DFT results

| formula | space group | system | functional | remark | result |
|---|---|---|---|---|---|
| (001) Te surface | Pm-3m, cubic | d_slab = 6.5 Å | r2SCAN | doubtful | average DOS within approximately ±0.2 eV of the Fermi level 0.743 states/eV per atom |
| (001) Pd3AsSe surface | C2/m, monoclinic | d_slab = 12.8 Å | HSE03 | - | average DOS within approximately ±0.2 eV of the Fermi level 0.524 states/eV per atom |
| (110) Ti3Ge surface | Cmcm, orthorhombic | d_slab = 10.0 Å | MVS | - | average DOS within approximately ±0.2 eV of the Fermi level 0.961 states/eV per atom |
| Y5PdTe4 | I4/m, tetragonal | - | PBEsol | - | average DOS within approximately ±0.2 eV of the Fermi level 0.709 states/eV per atom; Voigt–Reuss–Hill shear modulus 31.10 GPa; E_VRH 80.56 GPa; elastic stiffness constant C11 132.1 GPa; elastic stiffness constant C12 39.66 GPa; elastic stiffness constant C13 22.55 GPa |
| CrP | - | slab model of the (100) surface, slab thickness of about 9 Å | PBEsol | - | average DOS within approximately ±0.2 eV of the Fermi level 0.746 states/eV per atom; spin polarisation near the Fermi level 20.12 %; largest atomic spin magnetic moment 2.564 Bohr magnetons |
| YPdAs2 | P4/nmm | - | TM | - | average DOS within approximately ±0.2 eV of the Fermi level 0.740 states/eV per atom |
| (110) CoAgAl surface | I4mm, tetragonal | d_slab = 8.2 Å | LDA | - | average DOS within approximately ±0.2 eV of the Fermi level 0.788 states/eV per atom |
| (001) ZrNiGe surface | Pnma, orthorhombic | d_slab = 3.6 Å | r2SCAN | - | average DOS within approximately ±0.2 eV of the Fermi level 0.842 states/eV per atom |
| (11-20) SrAu3 surface | R-3m, rhombohedral | d_slab = 4.7 Å | r2SCAN | - | average DOS within approximately ±0.2 eV of the Fermi level 0.264 states/eV per atom |
| MnRh2Ga | Fm-3m | (110) surface, 10.6 Å film | WC | - | average DOS within approximately ±0.2 eV of the Fermi level 0.819 states/eV per atom; spin polarisation near the Fermi level 48.43 %; largest atomic spin magnetic moment 3.775 Bohr magnetons |
| (100) MgPt2Al surface | I4/mmm, tetragonal | d_slab = 4.1 Å | LDA | doubtful | average DOS within approximately ±0.2 eV of the Fermi level 0.494 states/eV per atom |
| Sc2PdCu2 | - | (110) film, about 12 Å thick (on the ordered crystal's own axes), with Ag for the outermost Cu | r2SCAN | - | average DOS within approximately ±0.2 eV of the Fermi level 0.559 states/eV per atom |
| (010) ZrCuGa surface | Pnma, orthorhombic | d_slab = 6.2 Å | GAM | - | average DOS within approximately ±0.2 eV of the Fermi level 0.970 states/eV per atom |
| (110) Ti3WRu2 surface | P4/mmm, tetragonal | d_slab = 6.5 Å | r²SCAN+SOC | - | average DOS within approximately ±0.2 eV of the Fermi level 1.124 states/eV per atom |
| (11-20) InSnSb surface | P3m1, trigonal | d_slab = 8.6 Å | r²SCAN+SOC | doubtful | average DOS within approximately ±0.2 eV of the Fermi level 0.284 states/eV per atom |
| (100) Ti3Ta surface | Imm2, orthorhombic | d_slab = 8.4 Å | rev-vdW-DF2 | - | average DOS within approximately ±0.2 eV of the Fermi level 1.555 states/eV per atom |